According to r2SCAN+rVV10, a freestanding (111)-oriented monoclinic ZrO2 (P21/c) thin film with a thickness of 6 cation layers (Sr-doped in the top cation layer, 1 Sr on Zr sites and 1 oxygen vacancy per 49 Å², unpassivated) (remark: this method missed its lab check) has a segregation energy from the film's middle (negative if favorable) of -2.011 eV per Sr.

At the DD-r2SCAN level, the Si–vacancy complex (Si_{Al}–V_{N}) in wurtzite AlN (P6_3mc) (net spin moment: 0 μB for charge +2, 1 μB for charge +1) (remark: the pair isn't bound at some charges) shows a transition level above valence band (+2/+1) of 3.63 eV and a transition level below conduction band (+2/+1) of 3.02 eV.